r2SCAN+rVV10 run on SnGe2O6 [#136] finished: atomic volume = 10.2 Å3/atom
DFT-r2SCAN run on LaNi3Al2 [#129] finished: atomic volume = 17.1 Å3/atom
r2SCAN+U+rVV10 run on CaNi2O5 [#2] finished: net magnetic moment μ = 0.00 μB per atom
r2SCAN+U ΔSCF, scaled to measurement run on Rb4Sr2ZrNbO7N [#7] finished: predicted lowest Ce³⁺ 4f → 5d excitation energy = 2.22 eV
G0W0@r2SCAN run on Li10Be3O8 [#13], start: r²SCAN finished: lowest direct r2SCAN+G0W0 bandgap = 8.39 eV, difference between the direct and fundamental band gaps (G0W0 from r2SCAN) = 0.03 eV
DFT-r2SCAN run on Cu2Au13 [#2], neutral Cu-site vacancy, Cu-rich finished: E_f = 0.45 eV
DFT-r2SCAN run on Ti20Si5B32 [#189] finished: formation energy per atom = -1.00 eV/atom
DFT-HSE06 run on TiNb2S9 [#11] finished: calculated band-gap energy = 1.01 eV
DFT-r2SCAN run on V2C [P-3m1], (01-13) surface finished: surface formation energy = 3.04 J/m^2
DFT-r2SCAN run on antifluorite K2Se [Fm-3m] finished: formation energy per atom = -1.30 eV/atom [expt.: formation enthalpy = -373 kJ/mol (CaF2 structure (C1), 298 K)]
DFT-HSE06 run on barium pentatitanate (BaTi5O11) [#14] finished: calculated band-gap energy = 4.38 eV
DFT-r2SCAN run on W3Ru3C [#227] finished: atomic volume = 13.4 Å3/atom